Simulation summary

[DFT-PBEsol] TiZrN (010) [C2/m, no. 12], 9.5 Å thick layer: surface energy = 2.44 J/m²
[DFT-PBEsol] RuPdGa2 [Fm-3m], (110) surface, 10.7 Å film: surface energy = 1.34 J/m²
[DFT-PBEsol] NiCoRu (010) [Pmm2, no. 25], 5.3 Å thick layer: surface energy = 3.02 J/m²
[optB88-vdW] IrRu (10-10) [P-3m1, no. 164], 4.7 Å thick layer (remark: doubtful: it includes the strain energy of another functional's geometry): surface energy = 2.86 J/m²
[vdW-DF2] ZnNi2Co (11-20) [R-3m, no. 166], 7.5 Å thick layer (remark: doubtful: it includes the strain energy of another functional's geometry): surface energy = 1.17 J/m²
[DFT-HSE06] SnPb4Te5 (100) [I4/mmm, no. 139], 6.8 Å thick layer (remark: doubtful: it includes the strain energy of another functional's geometry): surface energy = 0.45 J/m²
[DFT-HSE06] PdAuIn4 [P4/mmm], (101) surface, 14.9 Å film (remark: doubtful: it includes the strain energy of another functional's geometry): surface energy = 0.75 J/m²
[DFT-r2SCAN] AgSr2 (101) [I4/mcm, no. 140], 10.5 Å thick layer: surface energy = 0.45 J/m²
[PET-MAD-S 1.6 (machine-learned potential)] La4BBrCl4 (010) [C2/m, no. 12], 8.2 Å thick layer: surface energy = 0.68 J/m²
[DFT-r2SCAN] MoTa2HfC3 (11-20) [R3m, no. 160], 7.8 Å thick layer: surface energy = 3.44 J/m²
[PET-OMat-S (machine-learned potential)] BiAuTe (001) [P213, no. 198], 10.3 Å thick layer: surface energy = 0.20 J/m²
[DFT-PBEsol] Pd2Cr2C (10-11) [R-3m, no. 166], 4.8 Å thick layer: surface energy = 2.19 J/m²